DFT results

compound, space group, system, functional, remark, ⁴⁷Ti anisotropic hyperfine coupling b (A∥ = a + 2b) [MHz]
rutile titania, P42/mnm, "point defect Ta(Ti), charge 0, spin 1/2, about C2v symmetry, nucleus: Ti with 6 O at 1.93 to 2.00 Å, 3.56 Å from the atom with the most spin, mean of 2 alike", PBEsol on HSE06 geometries, "hardly checked against measurements for such a metal; the defect's images may have set the spin's place; the orbital term is left out, and may be large", -0.36
ferroelectric orthorhombic hafnium dioxide, -, "V(O)–Ti(Hf) pair, charge -2, spin 1, on the O site with 4 Hf at a mean 2.18 Å, about C1 symmetry, nucleus: Ti with 6 O at 2.19 to 2.36 Å, part of the defect and with the most spin", PBEsol on HSE06 geometries, "transition-metal guests' couplings missed their lab check; the electron may be partly the host's own; the orbital term is left out, and may be large", -2.87
2H-aluminium nitride, -, "Ti(Al)–Sc(Al) pair, charge 0, spin 1/2, about Cs symmetry, nucleus: Ti with 4 N at 1.96 to 2.04 Å, part of the defect and with the most spin", PBEsol on HSE06 geometries, "transition-metal guests' couplings missed their lab check; the orbital term is left out, and may be large", 11.3
rock-salt magnesia, -, "Ti(Mg)–F(O) pair, charge 0, spin 3/2, about Cs symmetry, nucleus: Ti with 5 O at 2.22 to 2.23 Å and 1 F at 2.28 Å, part of the defect and with the most spin", DD-PBE0 on HSE06 geometries, "transition-metal guests' couplings missed their lab check; the orbital term is left out, and may be large", -1.21
hafnon (hafnium orthosilicate), -, "Ti(Hf)–P(Si) pair, charge -2, spin 1/2, about C1 symmetry, nucleus: Ti with 7 O at 2.05 to 2.55 Å, part of the defect and with the most spin", r²SCAN on HSE06 geometries, "transition-metal guests' couplings missed their lab check; the orbital term is left out, and may be large; in a test radical the isotropic part was over 25% off the all-electron value", 17.2
4H-SiC, P63mc, "Ti on Si's site next to interstitial C, 4H polytype, charge +1, spin 1/2, on the quasi-cubic site of Si, about Cs symmetry, nucleus: Ti with 6 C at 1.98 to 2.59 Å, part of the defect, 2.31 Å from the atom with the most spin", DD-PBE0 on HSE06 geometries, "transition-metal guests' couplings missed their lab check; this charge is never the stable one; the orbital term is left out, and may be large", 4.34
tetragonal SrTiO3, I4/mcm, "Mo on Ti's site, charge 0, spin 1, about C4h symmetry, nucleus: Ti with 6 O at 1.93 to 2.00 Å, 3.93 Å from the atom with the most spin, mean of 4 alike", r²SCAN on HSE06 geometries, "hardly checked against measurements for such a metal; some of the distortion may be the host's own; the orbital term is left out, and may be large; in a test radical the isotropic part was over 25% off the all-electron value", 0.37
cubic gallium(III) arsenide, -, "point defect Ti(i), charge +1, spin 3/2, about Td symmetry, nucleus: Ti with 4 Ga at 2.63 Å and 6 As at 2.85 Å, part of the defect and with the most spin", DD-PBE0 on HSE06 geometries, "transition-metal guests' couplings missed their lab check; the orbital term is left out, and may be large", 0.00